| Formula | Symmetry | Theory | Result |
|---|---|---|---|
| ZrRh$_{2}$Ir | No. 123 | r²SCAN | main component V$_{zz}$ of the EFG tensor at Ir -9.67 ×10²¹ V/m²; asymmetry parameter of the electric field gradient at Ir 0.00; Ir quadrupolar coupling constant C$_{Q}$ (absolute value) 191 MHz; highest Ir NQR frequency 95.4 MHz |
| Np3ZrP4 | Cmmm | r²SCAN | main component V$_{zz}$ of the EFG tensor at Zr 1.75 ×10²¹ V/m²; asymmetry parameter of the electric field gradient at Zr 0.80; Zr quadrupolar coupling constant C$_{Q}$ (absolute value) 7.44 MHz; highest Zr NQR frequency 2.03 MHz |
| LaMg$_{4}$Pt$_{2}$ | No. 136 | r²SCAN | main component V$_{zz}$ of the EFG tensor at Pt 19.1 ×10²¹ V/m²; asymmetry parameter of the electric field gradient at Pt 0.57 |
| Sc$_{6}$PtCu$_{5}$ | No. 65 | r²SCAN | main component V$_{zz}$ of the EFG tensor at Pt -3.61 ×10²¹ V/m²; asymmetry parameter of the electric field gradient at Pt 0.58 |
| LaNiAu | No. 14 | r²SCAN | main component V$_{zz}$ of the EFG tensor at Au 23.7 ×10²¹ V/m²; asymmetry parameter of the electric field gradient at Au 0.44; Au quadrupolar coupling constant C$_{Q}$ (absolute value) 314 MHz; highest Au NQR frequency 162 MHz |
| YTi2Pt2 | I4/mmm | r²SCAN | main component V$_{zz}$ of the EFG tensor at Pt -12.5 ×10²¹ V/m²; asymmetry parameter of the electric field gradient at Pt 0.00 |
| Ba$_{2}$SrOsO$_{6}$ | No. 87 | r²SCAN | main component V$_{zz}$ of the EFG tensor at Os -17.2 ×10²¹ V/m²; asymmetry parameter of the electric field gradient at Os 0.00; Os quadrupolar coupling constant C$_{Q}$ (absolute value) 358 MHz; highest Os NQR frequency 179 MHz |
| Sr6RhZn2 | P21/c | r²SCAN | main component V$_{zz}$ of the EFG tensor at Rh 1.57 ×10²¹ V/m²; asymmetry parameter of the electric field gradient at Rh 0.14; main component V$_{zz}$ of the EFG tensor at Zn 2.22 ×10²¹ V/m²; asymmetry parameter of the electric field gradient at Zn 0.86; Zn quadrupolar coupling constant C$_{Q}$ (absolute value) 6.54 MHz; highest Zn NQR frequency 1.77 MHz |
| Sc5HfIr6 | Immm | r²SCAN | main component V$_{zz}$ of the EFG tensor at Hf 2.26 ×10²¹ V/m²; asymmetry parameter of the electric field gradient at Hf 0.69; Hf quadrupolar coupling constant C$_{Q}$ (absolute value) 185 MHz; highest Hf NQR frequency 37.5 MHz |
| BaMgAu2Sn | I-4m2 | r²SCAN | main component V$_{zz}$ of the EFG tensor at Au 25.7 ×10²¹ V/m²; asymmetry parameter of the electric field gradient at Au 0.10; Au quadrupolar coupling constant C$_{Q}$ (absolute value) 341 MHz; highest Au NQR frequency 171 MHz |
| RhCu6Au2 | P6/mmm | r²SCAN | main component V$_{zz}$ of the EFG tensor at Au -21.0 ×10²¹ V/m²; asymmetry parameter of the electric field gradient at Au 0.00; Au quadrupolar coupling constant C$_{Q}$ (absolute value) 277 MHz; highest Au NQR frequency 139 MHz |
| Zr4AuInC2 | P-6m2 | r²SCAN | main component V$_{zz}$ of the EFG tensor at C 0.11 ×10²¹ V/m² |